{"formula": "Nb2CBi2", "sg": "R-3m, rhombohedral", "xc": "r2SCAN+rVV10", "states at Fermi level with spin-orbit coupling [per eV per atom]": 0.46}